Calculated properties

freestanding HfO<sub>2</sub> membrane with (111) faces and 5 cation layers, derived from the monoclinic P21/c polymorph, HF adsorbed on both faces, 1 per 49 Å² on each by r²SCAN+rVV10 (remark: not checked against measurements; sensitive to the arrangement of H) => magnitude of the vacuum-level offset between the two faces 0.00 eV, ΔIP vs. bare film (bulk VBM reference, mean of both surfaces) 0.37 eV
unsupported 6-cation-layer (100) slab cleaved from ferroelectric o-ZrO<sub>2</sub> (Pca21), polarization along c, HCl adsorbed on both sides, 2 per side per 26 Å² surface cell by PBEsol on r²SCAN+rVV10 geometries (remark: not checked against measurements; sensitive to the arrangement of H) => magnitude of the vacuum-level offset between the two faces 0.00 eV